First-principles data

GaBSb2 (P-4m2), neutral Sb-on-Ga antisite, 64-atom cell, from the pure elements / SevenNet-0+D3(BJ) (machine-learned potential) / formation energy E<sub>f</sub>: 0.62 eV
tetragonal MgCdTe<sub>2</sub>(110) (I-42d, No. 122), 4.6 Å thick film / PBE0@PBE / ionization potential (IP): 6.50 eV
trigonal YAgSe<sub>2</sub> (P3m1, No. 156) / LDA / K<sub>0</sub>: 70 GPa
rhombohedral TiTaC<sub>2</sub> (R-3m, No. 166), Cl atom occupying a C lattice site, 1/14 substitution / r2SCAN / lattice parameter along the a axis: 3.156 Å / cell parameter along the c axis: 15.43 Å / average distance from the impurity site to the 6 nearest atoms: 2.466 Å / relative variation of the volume per atom: 3.802 %